Calculated properties

compound; symmetry; case; functional; remark; result
InGa3Al2As6; P3m1; +0.5% biaxial strain in the (11-20) plane; r²SCAN; -; strain normal to the (11-20) plane -0.288 %
CdCrSe2; R3m; -2% uniaxial strain along [11-20]; PBEsol; -; mean transverse strain 0.827 %
Mn3AgO4; R-3c; -; r²SCAN; -; largest spin moment on one atom 4.270 μB
Si3H; -; sheet, -1% biaxial strain in its plane; HSE06; -; calculated band gap 1.5 eV
Cs2LiSbBr6; Amm2; +0.75% shear strain between [001] and [100]; PET-MAD-S 1.6 (machine-learned potential); -; "energy relative to the unstrained cell -0.019 meV/atom; shear stress 0.042 GPa"
HfZrGe2O8; I-4; -2% biaxial strain in the (001) plane; PBEsol; doubtful; hole mass (harmonic mean over directions) 1.404 m_e
ordered ZnSi0.5Ge0.5P2; Pc; -; LDA; -; hole mass (harmonic mean over directions) 0.301 m_e
NaLiTaVO6; R3; -2.4% biaxial strain in the (11-20) plane; PET-OMAD-S+D3(BJ) (machine-learned potential); -; "energy relative to the unstrained cell 8.857 meV/atom; mean in-plane stress, positive in tension -5.895 GPa"
ordered Sn0.375Ge0.625; P3m1; -; SevenNet-l3i5 (machine-learned potential); -; energy of formation 0.0 eV/atom
ZnSc2O4; Fd-3m; -; rigid-ion Morse (force field); -; bulk modulus 168 GPa
Heusler LuCu2In; Fm-3m; -; PBEsol; -; energy of formation -0.3 eV/atom
Nowotny–Juza lithium zinc nitride; -; -0.8% biaxial strain in the (110) plane; PBEsol; -; "energy relative to the unstrained cell 1.196 meV/atom; mean in-plane stress, positive in tension -2.266 GPa"
4H-Ge; P63/mmc; +2% biaxial strain in the (0001) plane, other dimensions held; PBEsol; -; lowest optical phonon at the zone centre (negative if imaginary) 46.44 cm⁻¹
Hf2N2O; P-3m1; -; TPSS; -; mean electron mass 0.52 m_e
magnesium titanium trioxide; P4mm; -; r²SCAN+D3(BJ)-ATM; doubtful; mean electron mass 1.03 m_e
YAlN2; P4/mmm; -; r²SCAN; -; mean electron mass 0.13 m_e
ordered Ta0.6Nb0.4N; Cm; -; MACE-MPA-0 (machine-learned potential); -; "shear modulus (Hill average) 172.5 GPa; Young's modulus (Hill average) 453.8 GPa; Poisson's ratio (Hill average) 0.316; longitudinal speed of sound in a polycrystal 7.255 km/s; transverse speed of sound in a polycrystal 3.766 km/s; elastic Debye temperature 565.9 K"
BiAlSb2Te6; R3m; +0.8% biaxial strain in the (0001) plane; r²SCAN+D3(BJ); -; strain normal to the (0001) plane -0.836 %
Sr2InTaN4; C2/m; -; PBE; -; mean distance from the Ta site to its 6 nearest neighbours 2.184 Å
B32 LiIn; -; on the lattice of LiCd; LDA; -; lowest optical phonon at the zone centre (negative if imaginary) 169.2 cm⁻¹
Ti2SnO6; C222; -; PBE; doubtful; hole mass (harmonic mean over directions) 2.821 m_e
Pb3CGe2; P3m1; -; PET-OMat-S (machine-learned potential); -; elastic constant C44 18.05 GPa
Mg14CuFeO16; P4/mmm; -; PBEsol; doubtful; spin polarisation near the Fermi level -43.40 %
LaAlY2O6; P3m1; on the lattice of LaScY2O6; PBE; doubtful; hole mass (harmonic mean over directions) 8.059 m_e